formula  system  method  remark  quadrupole coupling C_Q of ¹⁷O [MHz]  field-gradient asymmetry η
non-crystalline InGaZnO₄ formed by cooling at 3 kelvin per picosecond  O atom (bonded to 2 In and 1 Ga; to 1 In, 2 Ga and 1 Zn without the defect; 1.65 Å from the defect) at an O vacancy (charge +2; the missing O was bonded to 3 In; nearest metals In at 1.9 Å, In at 2.3 Å, In at 2.3 Å, Ga at 3.0 Å and Ga at 3.5 Å)  r2SCAN meta-GGA  such values missed their lab check; a learned potential made the glass  6.01  0.37